crystal  space group  system  theory  result
monoclinic MoN₈WZn₆  Pm  biaxially strained by +1% in the (010) plane  PBEsol  hole effective mass (harmonic mean over directions) 1.420 mₑ; energy difference ΔE with respect to the unstrained lattice 1.815 meV per atom; avg. in-plane stress (+ = tension) 2.532 GPa
trigonal CoFe₅Te₆  P-3m1  -  PBE  formation enthalpy 0.04 eV per atom
rhombohedral Cl₁₂InK₄Ta  R-3m  -  PET-MAD-S 1.6 (machine-learned potential)  formation enthalpy -1.88 eV per atom
trigonal N₂SiZn  P3m1  biaxially strained by +1.5% in the (0001) plane  GW (G0W0@PBE)  calculated lowest direct bandgap 1.345 eV
trigonal GaLi₂O₄Rh  P-3m1  -  PBEsol  average volume per atom 11.2 A^3/atom
rhombohedral MgO₂Zn  R3m  biaxially strained by -2.4% in the (0001) plane  RPBE  average volume per atom 12.3 A^3/atom
MgGeN2  R3m  +1.6% biaxial strain in the (0001) plane  WC  energy difference ΔE with respect to the unstrained lattice 5.681 meV per atom; avg. in-plane stress (+ = tension) 4.571 GPa
monoclinic Co₂FeNi  C2/m  -  LDA  calculated VBM–CBM gap 0.00 eV